{"compound": "SnDy5Se4", "space_group": "I4/m, no. 87", "method": "r2SCAN+rVV10", "remark": "4f moments left out", "magnetic moment [μ_B/atom]": 0.00}
{"compound": "V2CAs", "space_group": "P63/mmc", "system": "(10-12) surface", "method": "r2SCAN", "specific surface energy [J/m²]": 1.81}
{"compound": "Sc8ZrN6", "space_group": "R-3", "method": "r2SCAN", "ρ(300 K) [μΩ cm]": 24.2}
{"compound": "GaTi3C", "space_group": "Cmcm, no. 63", "system": "gap: HSE06", "method": "Meep, on r2SCAN", "mask-induced best-focus difference between two pitches [nm]": 7.2, "dense L/S contrast of the mask [%]": 93.8}
{"compound": "ZnPd2", "space_group": "Pnma, no. 62", "system": "(012) face", "method": "r2SCAN", "vacuum work function [eV]": 4.65}
{"compound": "Sc3Er2S6", "space_group": "C2/m, no. 12", "method": "r2SCAN", "incompressibility [GPa]": 86}
{"compound": "SrSn2O5", "space_group": "Cmce", "method": "r2SCAN", "magnetic moment [μ_B/atom]": 0.00}
{"compound": "AlZnHf", "space_group": "Imma, no. 74", "method": "PBEsol", "volume [Å3/atom]": 16.3}
{"compound": "ordered CdSn0.5Ge0.5P2", "space_group": "I-4, no. 82", "system": "temperature: 300, mass of: Cd, mass: 24.3", "method": "Boltzmann equation in r2SCAN, with Cd's mass set to 24.3", "Tr(κ_ph)/3 at room temperature from the phonon Boltzmann equation at the r2SCAN level, with one atomic species assigned a different mass [W m-1 K-1]": 18.52, "largest principal value of the r2SCAN BTE lattice thermal conductivity tensor at room temperature with the mass of one element artificially altered [W m-1 K-1]": 18.66, "smallest principal component of the lattice thermal conductivity tensor at room temperature from the Boltzmann transport equation with r²SCAN and a modified mass for one element [W m-1 K-1]": 18.44, "lattice thermal conductivity anisotropy κ_max/κ_min at room temperature with one element's mass changed (BTE, r2SCAN)": 1.01, "orientationally averaged lattice thermal conductivity κ_l at room temperature with monoisotopic elements and mass substitution on one species (Peierls–Boltzmann equation, r2SCAN) [W m-1 K-1]": 19.56, "mean phonon Γ/ω at room temperature (r2SCAN BTE, atomic mass of one species altered) [%]": 1.10}
{"compound": "Al3YN4", "space_group": "Cm, no. 8", "method": "HSE06", "volume [Å3/atom]": 12.2}
{"compound": "Ba3IrC3N3", "space_group": "P6_3/m, no. 176", "method": "HSE06", "calculated smallest direct gap [eV]": 1.72}
{"compound": "Cr2AgSe4", "space_group": "Fd-3m, no. 227", "system": "(311) face", "method": "r2SCAN", "specific surface energy [J/m²]": 0.63}